First-principles data

r2SCAN shifted to the HSE06 gap run on Ag2S3Zr (space group No. 9) finished: refractive index at 589 nm (at 22° from a) = 3.37, refractive index at 589 nm (at 48° from c) = 3.51, refractive index at 589 nm (along b) = 3.94
r2SCAN+U run on CdO4V2 (space group No. 88) finished: electron density of states mass = 19 m_e, effective density of conduction states at 300 K = 2.1e+21 per cm³, distance to the next conduction band of its spin = 0.04 eV, hole mass = 8.8 m_e, hole density of states mass = 13 m_e, effective density of valence states at 300 K = 1.2e+21 per cm³